DFT results

formula, case, theory, remark, result
α-quartz silicon(IV) oxide, "(As_Si + Ge_Si) complex, charge +1, atom: As with 4 O at 1.68 Å, part of the defect", r²SCAN ΔSCF, such values missed their lab check, "As 3d XPS chemical shift vs. As on the Si site (q = +1) -0.14 eV; initial-state component of the As 3d XPS chemical shift, referenced to arsenic substituting for silicon in the +1 charge state -0.11 eV; core-hole screening contribution to the As 3d binding-energy shift with respect to substitutional As_Si with charge +1 -0.03 eV"
Al₂O₃-on-In₀.₅Ga₀.₅As heterostructure with (110) substrate orientation, "As atom (bonded to 1 H at 1.52 Å, 2 Ga at 2.48 to 2.56 Å and 1 In at 2.67 Å; 1.1 Å into the In0.5Ga0.5As from the interface) in a stack", r²SCAN ΔSCF on HSE06 geometries, atoms' shifts narrowly missed their lab check; one small model of the interface; the alloy is an ordered stand-in, As 3d CLS vs. mean BE inside In₀.₅Ga₀.₅As 0.61 eV
CuAu-type InGaAs₂, "(Vac_As + Vac_Ga) complex, In and Ga in alternate (001) planes (the real alloy is mostly random), charge 0, atom: As with 1 Ga at 2.43 Å and 2 In at 2.58 to 2.59 Å, 2.2 Å from the defect", r²SCAN ΔSCF, such values missed their lab check; one k-point can split like atoms by about 0.3 eV, As 3d binding energy shift with respect to the pristine bulk -0.67 eV; initial-state contribution to the As 3d core-level shift relative to the perfect crystal -0.64 eV; final-state relaxation contribution to the As 3d BE shift from the perfect-lattice value -0.03 eV
GaAs (gallium monoarsenide), "point defect As_Ga, charge 0, atom: As with 4 As at 2.57 to 2.61 Å, part of the defect", HSE06 ΔSCF on r²SCAN geometries, such values missed their lab check; one k-point can split like atoms by about 0.3 eV, As 3d binding energy shift with respect to the pristine bulk 0.83 eV